Calculated properties

Task: estimate the a fit to the RPA's screening (on r2SCAN's bands) result for Rb2Ge2S5 in No. 15.
Answer: inverse range of the screening 1.20 Å⁻¹

Q: What does r2SCAN meta-GGA give for Al8Si in I4/mmm?
A: The density is 2.88 g/cm³, the energy above competing phases is 64 meV/atom, the cohesive energy is 3.65 eV/atom and the states at Fermi level is 0.38 per eV per atom.